Simulation summary

Compound  Symmetry  Case  Theory  Volume per atom [Å³ per atom]
O$_6$Si$_2$Ti  C222, no. 21  [100] axis strained uniaxially by -1%  DFT (PBEsol)  16